DFT results

La4Ni2Zn3 (P2/m) by r2SCAN => mean Bader charge on lanthanum atoms 1.15 e, mean Bader charge on nickel atoms -0.98 e, mean Bader charge on zinc atoms -0.88 e
Au2NiSr6 (R-3) by r2SCAN => modulus of elasticity in shear 8.7 GPa, Young's modulus 22.3 GPa, transverse contraction ratio 0.28, calculated density 4.48 g/cm^3, bulk modulus −V(∂P/∂V) 17.1 GPa, elastic anisotropy (universal index) 0.54